clean ($\bar{1}$11) surface of monoclinic HfO$_{2}$, recoil ejection of Hf from the surface, kick along the outward normal to the Hf atom, which has 6 Hf-O bonds to the surface and lies 0.91 Å below the highest atom, 1.31 nm² cell at 0 K, one trajectory after a recoil of 17.38 eV, the departing fragment being the kicked atoms with any ligands that hung on them, less any that have broken away by r2SCAN molecular dynamics -> force pulling the departing fragment back (at 13.65 fs) 6.12 eV/Å, force pulling the departing fragment back (at 25.26 fs) 6.51 eV/Å, force pulling the departing fragment back (at 41.1 fs) 5.87 eV/Å, force pulling the departing fragment back (at 58.99 fs) 5.46 eV/Å, force pulling the departing fragment back (at 78.66 fs) 3.90 eV/Å, force pulling the departing fragment back (at 108.3 fs) 4.36 eV/Å